Calculated properties

tetragonal Rh5Cu (space group P4/mmm) | HISS (remark: without LO-TO splitting) | highest optical phonon frequency at Γ: 260 cm⁻¹
In2Al5As6Sb (space group R3m), -2.25% biaxial strain in the (0001) plane, other dimensions held | MACE-MPA-0+D3(BJ) (machine-learned potential) (remark: without LO-TO splitting) | highest optical phonon frequency at Γ: 376 cm⁻¹
monoclinic Fr2Ag3Cl5 (space group C2/m) | DFT-PBEsol (remark: without LO-TO splitting) | highest optical phonon frequency at Γ: 212 cm⁻¹
LaPdGe2Si (space group I4mm), -1% biaxial strain in the (100) plane | DFT-r2SCAN (remark: without LO-TO splitting) | highest optical phonon frequency at Γ: 338 cm⁻¹
rhombohedral NaRb2TlCl6 (space group R-3) | DFT-r2SCAN (remark: without LO-TO splitting) | highest optical phonon frequency at Γ: 270 cm⁻¹
rhombohedral In6AlN7 (space group R3m) | PET-OMat-S (machine-learned potential) (remark: without LO-TO splitting) | highest optical phonon frequency at Γ: 713 cm⁻¹
tetragonal SrRhCoP2 (space group I-4m2) | SevenNet-0 (machine-learned potential) (remark: without LO-TO splitting) | highest optical phonon frequency at Γ: 341 cm⁻¹
tetragonal ScTi3Ag4 (space group I4mm), lattice fixed to that of Zr3ScAg4 | MACE-MPA-0 (machine-learned potential) (remark: without LO-TO splitting) | highest optical phonon frequency at Γ: 211 cm⁻¹
tetragonal MgAu2SnTe4 (space group I-4) | DFT-r2SCAN (remark: without LO-TO splitting) | highest optical phonon frequency at Γ: 245 cm⁻¹
tetragonal VTaSi (space group P4/nmm) | PET-OMAD-S (machine-learned potential) (remark: without LO-TO splitting) | highest optical phonon frequency at Γ: 410 cm⁻¹
tetragonal NbNi2Si2 (space group I4/mmm) | vdW-DF2 (remark: without LO-TO splitting) | highest optical phonon frequency at Γ: 490 cm⁻¹
rhombohedral La2SeF2Cl2 (space group R-3m), +2.4% [1-100] uniaxial strain | HSE06+D3(BJ) (remark: without LO-TO splitting) | highest optical phonon frequency at Γ: 327 cm⁻¹
hexagonal MoSiB4 (space group P6/mmm) | MACE-MPA-0 (machine-learned potential) (remark: without LO-TO splitting) | highest optical phonon frequency at Γ: 760 cm⁻¹
LaAu2GeSi (space group I4mm) | DFT-PBEsol (remark: without LO-TO splitting) | highest optical phonon frequency at Γ: 353 cm⁻¹
Ba3OSe2 (space group P-3m1) | DFT-PBEsol (remark: without LO-TO splitting) | highest optical phonon frequency at Γ: 261 cm⁻¹
AuCd2GaTe4 (space group I-42m) | DFT-PBEsol (remark: without LO-TO splitting) | highest optical phonon frequency at Γ: 192 cm⁻¹
MgY2Rh2 (space group Immm), at 3 GPa | DFT-HSE06 (remark: without LO-TO splitting) | highest optical phonon frequency at Γ: 337 cm⁻¹
orthorhombic La3PS2 (space group Immm) | DFT-PBEsol (remark: without LO-TO splitting) | highest optical phonon frequency at Γ: 269 cm⁻¹
cubic MgY3C (space group Pm-3m) | DFT-PBEsol (remark: without LO-TO splitting) | highest optical phonon frequency at Γ: 246 cm⁻¹
rhombohedral Zn5STe4 (space group R3m) | Stillinger-Weber (force field) (remark: without LO-TO splitting) | highest optical phonon frequency at Γ: 399 cm⁻¹
orthorhombic Cd3SnSe2Te2 (space group Fmm2) | DFT-PBEsol (remark: without LO-TO splitting) | highest optical phonon frequency at Γ: 144 cm⁻¹
Mg2PdSi2 (space group P4/mbm) | PET-OMAD-S (machine-learned potential) (remark: without LO-TO splitting) | highest optical phonon frequency at Γ: 422 cm⁻¹
cubic YZrZn4 (space group F-43m) | PET-MAD-S 1.6 (machine-learned potential) (remark: without LO-TO splitting) | highest optical phonon frequency at Γ: 237 cm⁻¹
AgIBr6 (space group Fm-3m) | DFT-PBEsol (remark: without LO-TO splitting) | highest optical phonon frequency at Γ: 177 cm⁻¹
monoclinic CuC4N2H4Cl2 (space group C2/m), at 6 GPa | rVV10 (remark: without LO-TO splitting) | highest optical phonon frequency at Γ: 3176 cm⁻¹
Hg2SSe (space group P-4m2), on the lattice of Cd2SSe | DFT-PBEsol (remark: without LO-TO splitting) | highest optical phonon frequency at Γ: 263 cm⁻¹
tetragonal ScZn2Al (space group P4/mmm) | DFT (LDA) (remark: without LO-TO splitting) | highest optical phonon frequency at Γ: 330 cm⁻¹
monoclinic In3Ga3SSe5 (space group Cm), +0.5% biaxial strain parallel to (001) | rVV10 (remark: without LO-TO splitting) | highest optical phonon frequency at Γ: 290 cm⁻¹
trigonal NaLiBe2P2 (space group P-3m1), lattice fixed to that of NaLiBe2As2 | DFT-PBEsol (remark: without LO-TO splitting) | highest optical phonon frequency at Γ: 572 cm⁻¹
orthorhombic ZnCd3O4 (space group Pmmm) | MACE-MPA-0 (machine-learned potential) (remark: without LO-TO splitting) | highest optical phonon frequency at Γ: 445 cm⁻¹
tetragonal Ag2CdSnTe4 (space group I-42m) | DFT-r2SCAN (remark: without LO-TO splitting) | highest optical phonon frequency at Γ: 182 cm⁻¹
cubic V2MoRe (space group F-43m) | MACE-MPA-0 (machine-learned potential) (remark: without LO-TO splitting) | highest optical phonon frequency at Γ: 277 cm⁻¹